First-principles data

compound & symmetry & method & result \\
\hline
YMg4Au & P-62m, hexagonal & r2SCAN & permittivity at 633 nm (ε1) -9.9; permittivity at 633 nm (ε2) 18 \\
SrLaAg3 & Cmcm, orthorhombic & r2SCAN & field gradient Vzz (Sr) -0.85 ×10²¹ V/m²; field gradient's asymmetry (Sr) 0.65; quadrupole coupling size (Sr) 6.26 MHz; highest NQR line (Sr) 1.01 MHz; field gradient Vzz (La) -0.55 ×10²¹ V/m²; field gradient's asymmetry (La) 0.86 \\
LaMg3Al8 & P3m1, trigonal & r2SCAN & plasma frequency 4.24 eV; rms Fermi velocity 6.40 ×10⁵ m/s; resistivity times mean free path 19.0 ×10⁻¹⁶ Ω m²; lowest plasma frequency 3.22 eV; highest plasma frequency 4.67 eV; resistivity times mean free path along best axis 16.2 ×10⁻¹⁶ Ω m² \\
C34H32CoN6O6 & P-1 & r2SCAN+rVV10 & bulk modulus 18 GPa \\
La2CrNpS6 & P21/c, monoclinic & r2SCAN & field gradient Vzz (La) -9.34 ×10²¹ V/m²; field gradient's asymmetry (La) 0.29; quadrupole coupling size (La) 46.5 MHz; highest NQR line (La) 9.89 MHz; field gradient Vzz (Cr) 1.61 ×10²¹ V/m²; field gradient's asymmetry (Cr) 0.40 \\
SrCuSbOSe2 & P21/m, monoclinic & HSE06 & calculated band gap 1.9 eV \\
Mg3Pd12Au & P4/mmm, tetragonal & r2SCAN & permittivity at 633 nm (ε1) -8.8; permittivity at 633 nm (ε2) 16 \\
RbAg2NbBr8 & P-1, triclinic & HSE06 & calculated least direct gap 0.75 eV; calculated band gap with spin-orbit coupling 0.74 eV; calculated least direct gap with spin-orbit coupling 0.74 eV \\
Sr2LaZn2 & P4/mbm & r2SCAN & energy of formation -0.1 eV per atom \\
Ba6Te5Se & C2/m, monoclinic & r2SCAN+rVV10 & mean Bader basin volume (Ba) 29.6 Å³; mean Bader basin volume (Te) 55.7 Å³; mean Bader basin volume (Se) 47.0 Å³ \\
C22H30N4O6 & P-1, triclinic & r2SCAN+rVV10 & elastic constant (C45) -0.9 GPa; elastic constant (C46) -3.0 GPa; elastic constant (C56) 1.8 GPa \\
Ta6Cr5Mn & Immm, orthorhombic & r2SCAN & nearest neighbours (Ta–Mn) 2.66 Å; nearest neighbours (Ta–Cr) 2.67 Å \\
La5NiTe2 & Pbam & r2SCAN+rVV10 & volume 30 Å³ per atom \\
HfVB4 & P6/mmm, hexagonal & r2SCAN & unscreened plasma energy of free electrons 5.80 eV; least unscreened plasma energy over polarisations 5.07 eV; lowest plasmon 23.41 eV; plasmonic quality −ε1/ε2 at 633 nm 0.28; sunlight absorbed by an opaque piece 41 %; daylight through a 10 nm film 30 % \\
Ba2Pd4InSn3 & P-4m2, tetragonal & r2SCAN & density 7.93 g/cm³ \\
Rb2NiCl5 & I4mm, tetragonal & r2SCAN+U+rVV10 & net moment 0.1 μB per atom \\